Computed values

crystal; symmetry; method; remark; electron effective mass m* [m_e]
AlIn4As5; R3m, rhombohedral; OFR2; doubtful: the gap is so narrow that the bands may be inverted; 0.02
Sc4S4TeSe; C2/m, monoclinic; HISS+SOC; doubtful; 0.67